Simulation summary

HSE06 hybrid DFT predicts that V_O–S complex near the a-La₂O₃/a-SiO₂ interface (1.8 Å into the amorphous La2O3 from interface 1) (remark: one site in one model; a nearby site is lower; a lower state of another sort isn't counted; the defect moves or rebonds away from this site; includes a wider rearrangement of the stack; its depth differs with its charge; not checked against measurements) has a binding energy (positive if bound) relative to a free S atom (charge +1 before and after) of 5.11 eV. HSE06 hybrid DFT predicts that an O vacancy with added S near the interface of amorphous ZrO2 on amorphous Al2O3 (0.1 Å into the amorphous Al2O3 from interface 1) (remark: one site in one model; includes a wider rearrangement of the stack; a lower structure may be missing; the passivant doesn't stay bonded at the defect; an unsure charge correction; not checked against measurements) has a binding energy (positive if bound) relative to a free S atom (Fermi level at the VBM of amorphous ZrO2) of 9.58 eV.